We ran r2SCAN+rVV10 on a surface Ni atom (bonded to 4 Si, and to C of the adsorbate; 0.1 Å above the adsorbate-free surface's top heavy atom) beside intact adsorbed CpH on clean (010) face of orthorhombic NiSi (Pnma, shortest axis b) (adsorbate coverage of 0.89 per nm²) (remark: the thin slab distorts; the surface is metastable, as it has a lower form) and found that its smallest bond length d(Ni–Si) is 2.25 angstrom, its max. Ni-Si bond distance is 2.37 angstrom and its substrate–adsorbate bond distance d(Ni–C) is 2.31 angstrom.